First-principles data

* Co2SrGeN (space group Cmcm): r2SCAN+rVV10 density of states within about 0.4 eV of the Fermi energy 0.530 states/eV per atom
* titanium molybdenum telluride TiMoTe4 (space group P-3m1), I_Te defect (site 1 of 4), on 1 of 24 sublattice sites: vdW-DF3-opt1 density of states within about 0.4 eV of the Fermi energy 0.421 states/eV per atom